DFT results

Q: What does r2SCAN meta-GGA give for the 193Ir Mössbauer spectrum of La2ZrIrP2O2 (P-4m2)?
A: The quadrupole splitting (Ir) is 2.41 mm/s, the field gradient Vzz (Ir) is 15.6 ×10²¹ V/m² and the field gradient's asymmetry (Ir) is 0.00.

Task: estimate the r2SCAN meta-GGA result for the 193Ir Mössbauer parameters of Zn<sub>3</sub>AuIr<sub>2</sub>Zr<sub>3</sub> (P-62m).
Answer: quadrupole splitting (Ir) 5.25 mm/s, field gradient Vzz (Ir) 34.0 ×10²¹ V/m² and field gradient's asymmetry (Ir) 0.00

Task: estimate the r2SCAN meta-GGA result for the 193Ir Mössbauer spectrum of Ca4MgIr (C2/c).
Answer: quadrupole splitting (Ir) -5.13 mm/s, field gradient Vzz (Ir) -32.9 ×10²¹ V/m² and field gradient's asymmetry (Ir) 0.25

Task: estimate the r2SCAN+rVV10 result for the 193Ir Mössbauer parameters of IrBiCl<sub>6</sub> (C2).
Answer: quadrupole splitting (Ir) -0.36 mm/s, field gradient Vzz (Ir) -2.09 ×10²¹ V/m² and field gradient's asymmetry (Ir) 0.80

Q: What does r2SCAN meta-GGA give for the 193Ir Mössbauer parameters of InIrHo<sub>4</sub> (F-43m)?
A: The quadrupole splitting (Ir) is 4.42 mm/s, the field gradient Vzz (Ir) is 28.7 ×10²¹ V/m² and the field gradient's asymmetry (Ir) is 0.00.

Task: estimate the r2SCAN meta-GGA result for the 197Au Mössbauer parameters of Sn<sub>7</sub>Au<sub>2</sub>Ba<sub>3</sub> (Cmmm).
Answer: quadrupole splitting (Au) 0.33 mm/s, field gradient Vzz (Au) 3.05 ×10²¹ V/m² and field gradient's asymmetry (Au) 0.30

Task: estimate the r2SCAN meta-GGA result for the 197Au Mössbauer parameters of Au<sub>2</sub>RuLa<sub>6</sub>O (P2<sub>1</sub>/c).
Answer: quadrupole splitting (Au) -1.79 mm/s, field gradient Vzz (Au) -15.5 ×10²¹ V/m² and field gradient's asymmetry (Au) 0.74

Task: estimate the r2SCAN meta-GGA result for the 193Ir Mössbauer parameters of IrCaN (P4<sub>2</sub>/mmc).
Answer: quadrupole splitting (Ir) -8.88 mm/s, field gradient Vzz (Ir) -57.5 ×10²¹ V/m² and field gradient's asymmetry (Ir) 0.10

Task: estimate the r2SCAN meta-GGA result for the 193Ir Mössbauer spectrum of YCoIr (Imma).
Answer: quadrupole splitting (Ir) -4.50 mm/s, field gradient Vzz (Ir) -28.7 ×10²¹ V/m² and field gradient's asymmetry (Ir) 0.32

Task: estimate the r2SCAN meta-GGA result for the 197Au Mössbauer spectrum of Pt4Au (R-3m).
Answer: quadrupole splitting (Au) -0.12 mm/s, field gradient Vzz (Au) -1.09 ×10²¹ V/m² and field gradient's asymmetry (Au) 0.00

Q: What does r2SCAN+rVV10 give for the 197Au Mössbauer parameters of AuRb<sub>2</sub>Cl (Cmcm)?
A: The quadrupole splitting (Au) is 2.08 mm/s, the field gradient Vzz (Au) is 19.5 ×10²¹ V/m² and the field gradient's asymmetry (Au) is 0.23.

Q: What does r2SCAN meta-GGA give for the 193Ir Mössbauer parameters of AgIrHf<sub>4</sub> (P4/mmm)?
A: The quadrupole splitting (Ir) is -1.82 mm/s, the field gradient Vzz (Ir) is -11.8 ×10²¹ V/m² and the field gradient's asymmetry (Ir) is 0.00.

Task: estimate the r2SCAN meta-GGA result for the 197Au Mössbauer spectrum of YPd3Au3 (R-3).
Answer: quadrupole splitting (Au) 1.36 mm/s, field gradient Vzz (Au) 12.3 ×10²¹ V/m² and field gradient's asymmetry (Au) 0.48

Q: What does r2SCAN+rVV10 give for the 197Au Mössbauer spectrum of TlAuS (Pmma)?
A: The quadrupole splitting (Au) is -5.53 mm/s, the field gradient Vzz (Au) is -52.1 ×10²¹ V/m² and the field gradient's asymmetry (Au) is 0.05.

Task: estimate the r2SCAN meta-GGA result for the 197Au Mössbauer parameters of AuNiNb (P-6m2).
Answer: quadrupole splitting (Au) 1.60 mm/s, field gradient Vzz (Au) 15.1 ×10²¹ V/m² and field gradient's asymmetry (Au) 0.00

Q: What does r2SCAN meta-GGA give for the 193Ir Mössbauer parameters of IrCoSb<sub>6</sub> (C2/m)?
A: The quadrupole splitting (Ir) is -0.69 mm/s, the field gradient Vzz (Ir) is -4.34 ×10²¹ V/m² and the field gradient's asymmetry (Ir) is 0.45.